First-principles data

We ran HSE06 on the titanium–carbon complex (Ti$_{Si}$–C$_{i}$) in 4H-SiC (4H polytype, charge +1, spin 1/2, on the quasi-cubic site of Si, about Cs symmetry, nucleus: C with 1 C at 1.29 Å, 2 Si at 1.89 Å and 1 Ti at 2.31 Å, with the most spin) (remark: this charge is never the stable one) and found that its carbon-13 contact hyperfine coupling is 31.7 MHz, its dipolar part of the ¹³C hyperfine interaction, (A∥ − A$_{iso}$)/2 is 27.9 MHz, its spin-up minus spin-down electron count in the atom's Voronoi cell is 0.299 electrons, its s-projected spin magnetization within the atom's PAW sphere is 0.009 electrons and its integrated p spin density inside the atomic PAW sphere is 0.148 electrons.

When a substitutional yttrium impurity (YC) in cubic diamond (C) (charge +2, spin 3/2, about C3v symmetry, nucleus: C with 4 C at 1.52 to 1.55 Å, 2.21 Å from the atom with the most spin, mean of 3 alike) is calculated with DD-PBE0 on HSE06 geometries (remark: the ground state is unsure), the carbon-13 contact hyperfine coupling is 8.52 MHz, the dipolar part of the ¹³C hyperfine interaction, (A∥ − A$_{iso}$)/2 is 1.62 MHz and the spin-up minus spin-down electron count in the atom's Voronoi cell is 0.035 electrons.